Computed values

Co6Al19 (C2/m), (310) surface, no spin; r2SCAN; γ_surf 1.5 J/m2
LiMnAs (No. 129); r2SCAN; modulus of rigidity (G) 36 GPa; Young's modulus E 87 GPa
Ti₂₀CrAl₁₁ (No. 123); r2SCAN; E_f -0.3 eV/atom
Al₂HfTe₅ (No. 12); r2SCAN+rVV10; V/N 32 Å^3/atom
Al2WO6 (P42/mnm); HSE06; calculated electronic band gap 3.0 eV
CuRu₂OI₆ (No. 12); r2SCAN+rVV10; magnetization M 0.0 Bohr magnetons per atom
In₃O₄ (No. 14); r2SCAN; E_f -1.7 eV/atom
SrInO₂(NO₂) (No. 2); r2SCAN; theoretical density 4.85 g/cc; energy above the lowest-energy combination of other phases 80 meV per atom; E_coh 4.57 eV/atom
TiCoNi₂Sb₄ (No. 10); r2SCAN+rVV10; magnetization M 0.0 Bohr magnetons per atom
Co5Si3 (I4/mcm); r2SCAN; maximum local magnetic moment 1.09 Bohr magnetons; μ_0M_s 0.64 T; magnitude of the spin polarization at the Fermi level 56 %; lowest energy among non-FM spin configurations, referenced to FM 31 meV per magnetic atom
Na₂Mn₃SiO₆ (No. 162); r2SCAN+U; E_f -2.1 eV/atom
CsBa3V7RuAs8 (C2); r2SCAN (remark: the magnetic order is undecided); maximum local magnetic moment 1.59 Bohr magnetons; μ_0M_s 0.00 T; magnitude of the spin polarization at the Fermi level 0.00 %
Zr2Nb6Mn9Si2 (P-6m2); r2SCAN; theoretical density 7.39 g/cc; E_coh 4.87 eV/atom; total DOS at the Fermi energy 0.728 per eV per atom
FeWCl₅ (No. 40); the RPA on the spins' coupling (on r2SCAN+U's orbitals); E_AFM − E_FM (RPA) -217 meV per magnetic atom
MnRuAs (No. 62); r2SCAN; E_f -0.4 eV/atom
MgNpRuO₆ (No. 47); r2SCAN; magnetization M 0.0 Bohr magnetons per atom
HfV₄O₆ (No. 162); r2SCAN+U; magnetization M 0.0 Bohr magnetons per atom
Ti3Cr2PdGe3 (Amm2), double counting: fixed, kelvin: 600; PBEsol+DMFT at 600 K with a fixed double counting; magnetic-ion PDOS normalized to the total DOS at the poorer DMFT gap edge (0 when the gap is absent or determined by a wide band) 0.00 %
Mn₃Co₃Ga₂ (No. 47); r2SCAN (remark: the magnetic order is undecided); magnetization M 1.9 Bohr magnetons per atom
BaOsO₃ (No. 194); PBEsol; theoretical density 9.31 g/cc; energy above the lowest-energy combination of other phases 68 meV per atom; total DOS at the Fermi energy 0.49 per eV per atom
Zn₉Ti₃V₄N₁₆ (No. 81); r2SCAN (remark: the magnetic order is undecided); magnetization M 0.1 Bohr magnetons per atom
HfCrSn₂ (No. 71); r2SCAN; maximum local magnetic moment 3.30 Bohr magnetons; μ_0M_s 0.00 T; magnitude of the spin polarization at the Fermi level 0.00 %; lowest energy among non-FM spin configurations, referenced to FM -46 meV per magnetic atom
InSn₂Sb(011) slab (No. 59); r2SCAN+rVV10; γ_surf 0.7 J/m2
Y2ZnRuO6 (P21/m); r2SCAN (remark: the magnetic order is undecided); maximum local magnetic moment 1.17 Bohr magnetons; μ_0M_s 0.19 T; lowest energy among non-FM spin configurations, referenced to FM 0.0 meV per magnetic atom
Sc₂Au₄ZnAl(011̄3) slab (No. 164); r2SCAN; E_vac − E_F 4.2 eV
Ti₂MnNiSi₂(112) slab (No. 11); r2SCAN+rVV10; γ_surf 2.4 J/m2
AgFeO(SeO₃) (No. 14); r2SCAN+U+rVV10; maximum local magnetic moment 3.90 Bohr magnetons; μ_0M_s 0.00 T; lowest energy among non-FM spin configurations, referenced to FM -99.6 meV per magnetic atom
LiAlH4 (P21/c); r2SCAN; magnetization M 0.0 Bohr magnetons per atom
ZrW₂O₇ (No. 4); r2SCAN+rVV10; E_f -2.7 eV/atom
Tl₂WO₆ (No. 13); r2SCAN; theoretical density 9.50 g/cc; E_coh 4.71 eV/atom
BeZnGe₂As₄ (No. 121); r2SCAN; V/N 21 Å^3/atom
Hf₂VN₄ (No. 2), ISPIN = 1; r2SCAN; V/N 12 Å^3/atom